First-principles data

Task: estimate the r²SCAN+D3(BJ)-ATM result for Bi on the Te site (Bi(Te)) in Zn₄Se₃Te [Pmm2] (1 out of 4).
Answer: ΔE_sub 1.7 eV

Task: estimate the DFT-HSE06 result for Mn on the Sc site (Mn(Sc)) in ScAl₂Si₂ [P3̄m1] (with 16.7% manganese).
Answer: spin polarisation near the Fermi level -4.61 %, total spin magnetic moment of the cell 4.418 μB and maximum local spin moment 4.476 μB

Task: estimate the DFT-r2SCAN result for ZrSnS₄ [Imma].
Answer: directional harmonic mean hole mass ⟨1/mh*⟩⁻¹ 0.728 mₑ

Q: What does r²SCAN+D3(BJ) give for a freestanding sheet of GaBNP [C2/m] (1 ML)?
A: The average nearest-neighbor distance ⟨dNN⟩ is 1.650 Å, the vertical height h between the lowest and highest atoms is 3.271 Å, the a-axis lattice constant is 3.232 Å and the length of lattice vector b is 5.624 Å.

Task: estimate the r²SCAN+SOC result for a neutral vacant Sc site (Va(Sc)) in ScTaRuIr [F4̄3m] (32 atoms per supercell).
Answer: average DOS within approximately ±0.4 eV of the Fermi level 0.724 states/eV per atom

Task: estimate the optPBE-vdW result for a neutral vacant Cu site (Va(Cu)) (site 2 of 2) in TiCu₃S₄ [I4̄2m] (32 atoms per supercell).
Answer: average DOS within approximately ±0.4 eV of the Fermi level 0.765 states/eV per atom

Q: What does DFT-HSE06 give for the (100) face of VO₂ [P1̄] (13.8 Å thick film)?
A: The net magnetization is 0.3 μB/atom.

Task: estimate the DFT-r2SCAN result for Ag on the Ca site (Ag(Ca)) in Ca₂Ir₃O₈ [R3̄m] (1 out of 4).
Answer: ΔE_sub 6.8 eV

Task: estimate the DFT-r2SCAN result for the (112̄0) face of PtNi₂Cu₃ [P6̄m2] (6.4 Å thick film).
Answer: E_vac − EF 4.7 eV

Task: estimate the BLYP result for the (110) face of Ba₂AuCu [Amm2] (9.7 Å thick film).
Answer: E_vac − EF 0.9 eV

Task: estimate the EAM (force field) result for Co₃PdNi₂ [P6̄m2].
Answer: Voigt–Reuss–Hill shear modulus 59.48 GPa, E_Hill 159.7 GPa, c11 261.2 GPa, c12 148.3 GPa, c13 107.0 GPa and c33 275.0 GPa

Task: estimate the DFT-HSE06 result for Ti4C2SSe [P-6m2].
Answer: average DOS within approximately ±0.4 eV of the Fermi level 0.235 states/eV per atom

Task: estimate the DFT-r2SCAN result for Cr₂Co₂Ni₃Pt [Fmmm].
Answer: average DOS within approximately ±0.4 eV of the Fermi level 1.084 states/eV per atom, spin polarisation near the Fermi level 28.16 % and maximum local spin moment 2.431 μB

Q: What does DFT-HSE06 give for BaCoTaO₅ [C2/c]?
A: The net magnetization is 0.5 μB/atom.

Task: estimate the SCAN+rVV10 result for Gd on the In site (Gd(In)) in rock salt InSe [Fm3̄m] (1 out of 16).
Answer: average DOS within approximately ±0.4 eV of the Fermi level 0.400 states/eV per atom, spin polarisation near the Fermi level 0.92 %, total spin magnetic moment of the cell 7.256 μB and maximum local spin moment 6.877 μB

Task: estimate the DFT-HSE06 result for Lu on the La site (Lu(La)) (8-fold site) in LaTaN₂O [Pmc2₁] (1 out of 8) (remark: doubtful: it includes the strain energy of another functional's geometry).
Answer: ΔE_sub 0.5 eV

Q: What does DFT-r2SCAN give for a neutral vacant In site (Va(In)) (site 2 of 2) in In₂NAs [Pmc2₁] (32 atoms per supercell)?
A: The maximum host-atom displacement is 0.631 Å.

Task: estimate the DFT-HSE06 result for neutral antisite Ge on the Sn sublattice (Ge(Sn)) (site 1 of 6) in Sn₃Ge₄ [Cm] (42 atoms per supercell).
Answer: calculated maximum gap around the Fermi energy 0.213 eV and calculated HOMO-LUMO energy gap ΔEHL 0.213 eV

Q: What does r²SCAN+rVV10 give for the (112̄0) face of CrIr [P6̄m2] (12.0 Å thick film) (remark: doubtful: the cells may be in different spin or electronic states, so their differences needn't come from the stated change)?
A: The average DOS within approximately ±0.2 eV of the Fermi level is 0.968 states/eV per atom.

Task: estimate the HSE12s result for the (101) face of Ti₂MoGa₂ [P4/mbm] (12.1 Å thick film).
Answer: E_vac − EF 4.0 eV

Task: estimate the DFT-r2SCAN result for RbScGeCl₆ [P312].
Answer: enthalpy of formation -1.9 eV/atom

Task: estimate the DFT-HSE06 result for the (010) face of La₅NiTe₂ [Pbam] (6.3 Å thick film).
Answer: E_vac − EF 2.8 eV

Task: estimate the SevenNet-0 (machine-learned potential) result for a neutral vacant Au site (Va(Au)) in RhAuCu₂ [P4/mmm] (32 atoms per supercell, pure elements as reference).
Answer: energy of formation 0.4 eV

Task: estimate the DFT-HSE06 result for Cr on the W site (Cr(W)) in WTi₂VC₄ [P1̄] (1 out of 4) (remark: doubtful: it includes the strain energy of another functional's geometry).
Answer: ΔE_sub 0.4 eV

Task: estimate the HISS result for HfPt₈ [I4/mmm].
Answer: average DOS within approximately ±0.4 eV of the Fermi level 0.660 states/eV per atom

Task: estimate the rVV10 result for a neutral Se-on-Mo antisite in TiMoSe4 [Cm] (36-atom cell).
Answer: average DOS within approximately ±0.4 eV of the Fermi level 0.525 states/eV per atom

Q: What does DFT (LDA) give for the (010) face of BaMg₅Pt₂ [Immm] (4.1 Å thick film) (remark: doubtful)?
A: The average DOS within approximately ±0.2 eV of the Fermi level is 0.519 states/eV per atom.

Task: estimate the DFT-r2SCAN result for the (100) surface of BaMg2AgSi [I4mm] (4.5 Å film).
Answer: surface formation energy 0.8 J/m^2

Q: What does DFT-HSE06 give for the (010) face of Sc₂Ga₃AlN₆ [Cmmm] (19.2 Å thick film)?
A: The surface formation energy is 0.8 J/m^2.

Task: estimate the DFT-PBEsol result for Rh₁₅IrPt₂₀ [Cm].
Answer: average DOS within approximately ±0.4 eV of the Fermi level 1.537 states/eV per atom

Q: What does HISS give for a (100) film of ScGeO (about 7 Å thick (on the ordered crystal's own axes), with Bi for the outermost Sc)?
A: The calculated Eg is 0.0 eV.

Q: What does HSE12 give for Sc on the Po site (Sc(Po)) in PoSbBr [P3m1] (1 out of 9)?
A: The total spin magnetic moment of the cell is 1 μB and the maximum local spin moment is 0.180 μB.